## β-Si3N4 [P63/m], vacancy of Si next to interstitial H, charge -3
r²SCAN results
remark: such values missed their lab check
initial-state shift in N 1s core-electron binding energy (ΔCEBE) from its perfect-crystal value, for a single atom 1.4 Å from the defect center: -2.00 eV
initial-state N 1s core-level binding energy shift relative to the pristine crystal, averaged over 2 atoms at 2.0 Å from the defect center (lower value of 2 inequivalent site types at that distance): -3.87 eV
initial-state N 1s core-level binding energy shift relative to the pristine crystal for an atom 2.0 Å from the defect center (higher value of 2 inequivalent site types at that distance): -3.66 eV
initial-state shift in N 1s core-electron binding energy (ΔCEBE) from its perfect-crystal value, for a single atom 3.0 Å from the defect center: -1.45 eV
initial-state N 1s core-level shift (CLS) in binding energy vs. pristine bulk, mean over 2 atoms 3.2 Å from the defect centre: -1.45 eV

## gallium nitride, S-for-N substitution, q = +1
r²SCAN results
remark: such values missed their lab check
initial-state N 1s core-level shift (CLS) in binding energy vs. pristine bulk, mean over 9 atoms 3.2 Å from the defect centre: 0.45 eV
initial-state N 1s core-level shift (CLS) in binding energy vs. pristine bulk, mean over 2 atoms 3.3 Å from the defect centre: 0.47 eV

## aluminum nitride, N–N complex (Nᵢ–Nᵢ), q = -2
r²SCAN results
remark: such values missed their lab check
initial-state N 1s BE shift vs. pristine bulk (one atom at 1.3 Å from the defect center, lower-valued of 2 distinct environments there): -1.20 eV
initial-state N 1s core-level binding energy shift relative to the pristine crystal for an atom 1.3 Å from the defect center (higher value of 2 inequivalent site types at that distance): -0.82 eV
initial-state shift in N 1s core-electron binding energy (ΔCEBE) from its perfect-crystal value, for a single atom 1.7 Å from the defect center: -1.28 eV
initial-state N 1s core-level shift (CLS) in binding energy vs. pristine bulk, mean over 2 atoms 2.6 Å from the defect centre: -1.31 eV
initial-state shift in N 1s core-electron binding energy (ΔCEBE) from its perfect-crystal value, for a single atom 2.8 Å from the defect center: -0.67 eV
initial-state shift in N 1s core-electron binding energy (ΔCEBE) from its perfect-crystal value, for a single atom 3.1 Å from the defect center: -1.67 eV